Calculated properties

Calculations on the (001) surface plane of N1 Sc2 [I4₁/amd] (t_film = 11.8 Å) with DFT-PBEsol yield a density of states within about 0.2 eV of the Fermi energy of 0.967 states/eV per atom.
With DFT-r2SCAN, we obtain for Co1 Fe6 [I4/mmm] a density of states within about 0.2 eV of the Fermi energy of 0.558 states/eV per atom, a spin polarization P close to the Fermi level of -56.10 % and a largest local magnetic moment (spin contribution) of 2.901 μB.
Calculations on Ba1 Cu1 Sn2 [Cmcm] with vdW-DF-C09 yield a density of states within about 0.2 eV of the Fermi energy of 0.423 states/eV per atom.
With HSE12s, we obtain for the (112̄0) surface plane of Bi1 Hf1 Sb1 Zr1 [P3̄m1] (t_film = 6.2 Å) a density of states within about 0.2 eV of the Fermi energy of 0.435 states/eV per atom.
Calculations on Ni1 Sc1 Sn1 [F4̄3m] with r2SCAN+rVV10 yield a density of states within about 0.2 eV of the Fermi energy of 0.980 states/eV per atom and an average vF of 3.140 10⁵ m/s.
Calculations on the (110) surface plane of Cu1 La1 Pd1 Y1 [F4̄3m] (t_film = 5.0 Å) with DFT-r2SCAN yield a density of states within about 0.2 eV of the Fermi energy of 0.906 states/eV per atom.
Calculations on a (11-20) film of BaPdAgZn (about 9 Å thick, with Mg for the outermost Ag) with mBEEF (remark: doubtful) yield a density of states within about 0.2 eV of the Fermi energy of 0.454 states/eV per atom.
Calculations on a free-standing 2D crystal of In2 Sb2 Se3 Te3 [P1] (layer number N = 1) with PBEsol+D3(BJ) yield a density of states within about 0.2 eV of the Fermi energy of 0.352 states/eV per atom.
With r2SCAN+SOC, we obtain for the (311) surface plane of fluorite-type PtIn₂ (t_film = 9.6 Å) a density of states within about 0.2 eV of the Fermi energy of 0.521 states/eV per atom.
With DFT-PBEsol, we obtain for the (100) surface plane of Ge1 Te2 Y3 [Immm] (t_film = 6.3 Å) a density of states within about 0.2 eV of the Fermi energy of 0.766 states/eV per atom.
With WC, we obtain for the (110) surface plane of Ag1 Au1 Mg2 [Fm3̄m] (t_film = 6.9 Å) (remark: doubtful) a density of states within about 0.2 eV of the Fermi energy of 0.403 states/eV per atom.
With DFT-PBEsol, we obtain for a (001) slab of Mo1 Pt2 (thickness ≈ 12 Å, Pd substituted for the outermost Pt) a density of states within about 0.2 eV of the Fermi energy of 0.945 states/eV per atom.
With r2SCAN+SOC, we obtain for a free-standing 2D crystal of Mo1 Ta1 Te4 [Pmn2₁] (thickness of 2 layers) a density of states within about 0.2 eV of the Fermi energy of 0.417 states/eV per atom.
With r2SCAN+SOC, we obtain for the (001) surface plane of Ir1 Pt1 [I4₁/amd] (t_film = 7.8 Å) (remark: doubtful) a density of states within about 0.2 eV of the Fermi energy of 1.184 states/eV per atom.
With vdW-DF2, we obtain for the (001) surface of LaPdGe2 [Cmcm] (8.8 Å film) a density of states within about 0.2 eV of the Fermi energy of 0.517 states/eV per atom.
Calculations on Ir4Rh5Ni [P4/mmm] with DFT-r2SCAN yield a density of states within about 0.2 eV of the Fermi energy of 1.130 states/eV per atom, a spin polarization P close to the Fermi level of -6.71 % and a largest local magnetic moment (spin contribution) of 0.853 μB.
Calculations on hexagonal Ni₃Sn with DFT-r2SCAN yield a density of states within about 0.2 eV of the Fermi energy of 0.573 states/eV per atom.
With MS-B86bl, we obtain for the (010) surface plane of Al1 Co2 Ni1 Pt2 [C2/m] (t_film = 7.4 Å) a density of states within about 0.2 eV of the Fermi energy of 0.710 states/eV per atom, a spin polarization P close to the Fermi level of -41.52 % and a largest local magnetic moment (spin contribution) of 1.981 μB.
With rev-vdW-DF2, we obtain for the (101) surface plane of Sc1 V2 [I4/mmm] (t_film = 9.0 Å) a density of states within about 0.2 eV of the Fermi energy of 1.160 states/eV per atom.
With DFT-r2SCAN, we obtain for La3 N1 Zn1 [R3̄c] a density of states within about 0.2 eV of the Fermi energy of 0.422 states/eV per atom.
With DFT-HSE06, we obtain for the (101̄0) surface plane of Au4 La1 Mg1 Zn2 [R3̄m] (t_film = 6.4 Å) a density of states within about 0.2 eV of the Fermi energy of 0.412 states/eV per atom.
With DFT-r2SCAN, we obtain for a (100) film of CaNi2Ga2 (about 8 Å thick, with Sr for the outermost Ca) a density of states within about 0.2 eV of the Fermi energy of 0.566 states/eV per atom.
Calculations on Sc6 Si1 Sn2 [P6̄2m] with r2SCAN+SOC yield a density of states within about 0.2 eV of the Fermi energy of 1.155 states/eV per atom.
Calculations on the (100) surface plane of Al1 Au2 Ba1 Ga1 [P4/nmm] (t_film = 6.9 Å) with DFT-PBEsol (remark: doubtful) yield a density of states within about 0.2 eV of the Fermi energy of 0.610 states/eV per atom.